## chalcopyrite AgGaTe2, (110) slab, slab thickness = 6.7 Å
DFT-PBEsol results
specific surface energy: 0.3 J/m2

## Mo3Al [Immm], (010) slab, slab thickness = 4.4 Å
EAM (force field) results
specific surface energy: 1.6 J/m2

## stishovite (SiO2) [P42/mnm], (110) surface, 14.7 Å film
DFT-PBE results
remark: doubtful: it includes the strain energy of another functional's geometry
specific surface energy: 1.1 J/m2
expt.: SiO2 (phase not stated): mean surface energy = 0.307 J/m² (silica)

## ordered W0.5Mo0.5 [Cmmm], (010) slab, slab thickness = 9.0 Å
DFT-r2SCAN results
specific surface energy: 3.3 J/m2

## NbMoPd2Si2 [Pmn21], (100) slab, slab thickness = 5.6 Å
DFT-PBE results
specific surface energy: 2.1 J/m2

## NaBiO2 [P21/m], (001) slab, slab thickness = 6.5 Å
DFT-r2SCAN results
remark: doubtful: the cells may differ in a second way, such as a distortion that only some of them made, so their differences needn't come from the stated change
specific surface energy: -0.2 J/m2

## β-Si3N4, (0001) slab, slab thickness = 5.8 Å
PET-OMat-S (machine-learned potential) results
specific surface energy: 2.6 J/m2
expt.: Si3N4 (phase not stated): mean surface energy = 1.8 J/m² (powder, clean, not oxidised)

## NaAgO [F-43m], (110) slab, slab thickness = 6.0 Å
DFT-PBE results
specific surface energy: 0.3 J/m2

## B2NP [R3m], (11-20) slab, slab thickness = 5.8 Å
PET-MAD-S 1.6 (machine-learned potential) results
specific surface energy: 0.0 J/m2

## ordered ZnS0.75Se0.25 [Cm], (010) slab, slab thickness = 3.9 Å
r2SCAN+rVV10 results
remark: doubtful: it includes the strain energy of another functional's geometry
specific surface energy: 0.5 J/m2

## TiMoN2 [P-3m1], (10-10) surface, 4.9 Å film
DFT-PBEsol results
specific surface energy: 2.1 J/m2

## CdHg2SeTe2 [P3m1], (11-20) slab, slab thickness = 4.6 Å
r2SCAN+rVV10 results
remark: doubtful: it includes the strain energy of another functional's geometry
specific surface energy: 0.3 J/m2